Computed values

| formula | space group | case | theory | result |
|---|---|---|---|---|
| EuIrP | #198 | (110) facet | RPBE | C adsorption energy (RPBE) 2.47 eV |
| trinickel boride (Ni3B) | #62 | (010) facet | RPBE | C adsorption energy (RPBE) 2.09 eV; O adsorption energy (RPBE) -0.29 eV; RPBE adsorption energy of C relative to that of O 2.38 eV |
| GdPtPb | #189 | (0001) facet | RPBE | C adsorption energy (RPBE) 2.19 eV; *CH3 adsorption energy ΔE from RPBE 0.19 eV; DFT-RPBE adsorption energy of atomic carbon minus that of CH3 2.00 eV |
| YCuPb | #216 | (100) facet | RPBE | C adsorption energy (RPBE) 3.24 eV |